vdW-DF3-opt1 predicts that CaNi<sub>3</sub>Al<sub>2</sub> (P6/mmm) (at 4 GPa) has a mean atomic volume of 14 Å^3/atom.
HSE06 gives ScAgSe<sub>2</sub> (R3m) a mean atomic volume of 24 Å^3/atom.
r2SCAN+D3(BJ) predicts that Ti<sub>2</sub>Sn<sub>3</sub>S<sub>7</sub>Se<sub>3</sub> (P3m1) (+0.75% uniaxial strain along [11-20]) (remark: doubtful) has a mean atomic volume of 23 Å^3/atom.
HSE06 predicts that Y3Rh2Ag (P4/mmm) (-0.75% biaxial strain in the (001) plane) has a mean atomic volume of 21 Å^3/atom.
r²SCAN gives Ca<sub>2</sub>Zr<sub>2</sub>PbGeO<sub>10</sub> (P1) a mean atomic volume of 14 Å^3/atom.
HSE12s gives Hf<sub>3</sub>TaN<sub>4</sub> (P-6m2) a mean atomic volume of 11 Å^3/atom.
SOGGA predicts that SnSi3C2Ge2 (Pmm2) has a mean atomic volume of 16 Å^3/atom.
HSE06 gives Sr<sub>3</sub>Ga<sub>4</sub> (Immm) a mean atomic volume of 29 Å^3/atom.
SOGGA11 predicts that sodium auride (Cmcm) has a mean atomic volume of 22 Å^3/atom.
PET-OMat-S (machine-learned potential) gives eta-Mn3N2 (I4/mmm) (-1.6% uniaxial strain along [001]) a mean atomic volume of 10 Å^3/atom.
PET-OMAD-S (machine-learned potential) gives SrYScTe<sub>4</sub> (P2/m) a mean atomic volume of 35 Å^3/atom.
r2SCAN+SOC gives Nb2BP (P63/mmc) a mean atomic volume of 14 Å^3/atom.